Simulation summary

[DFT (r2SCAN)] lithium iron silicate (Li₂FeSiO₄) (Pmn2₁, no. 31): largest atomic moment = 3.26 μB, magnetisation = 0.00 T, lead of parallel spins over the best other order = -7 meV per magnetic atom